Calculated properties

crystal & symmetry & case & functional & remark & mean atomic volume [A^3/atom] \\
\hline
Ti3TaAl2N2 & P-6m2 & - & r2SCAN meta-GGA & - & 13.3 \\
LaNiAl & P-62m & +0.8% biaxial strain in the (0001) plane & PET-OMAD-S (machine-learned potential) & - & 19.4 \\
ZnBa$_{2}$SeO$_{6}$ & Fm-3m & +2.4% uniaxial strain along [001] & r2SCAN meta-GGA & - & 12.8 \\
Al5GaP5As & Pmm2 & - & r2SCAN meta-GGA & - & 20.9 \\
AlIn$_{3}$ScN$_{5}$ & Imm2 & - & r2SCAN+SOC & - & 14.2 \\
Ca2Ir4GaSi3 & P-4m2 & - & r2SCAN meta-GGA & - & 17.0 \\
AuMgSb & F-43m & +1% biaxial strain in the (001) plane & DFT (PBEsol) & - & 22.5 \\
Ag$_{6}$Ti$_{2}$HfMg$_{3}$ & Cmmm & +2% uniaxial strain along [100] & MACE-MPA-0 (machine-learned potential) & doubtful: it relaxed to a cell whose proportions differ from the given one's by over 8% & 18.5 \\
Zr2Ir2Al3Ga & Cm & - & PET-OMat-S (machine-learned potential) & - & 17.1 \\
Al$_{2}$NiRu$_{2}$ & I4mm & -1.2% uniaxial strain along [001] & PET-OMat-S (machine-learned potential) & - & 13.1 \\
AgPS & Pnma & at 1.5 GPa & DFT (PBEsol) & - & 19.6 \\
TlGaAl3O8 & Cm & - & r2SCAN meta-GGA & - & 10.6 \\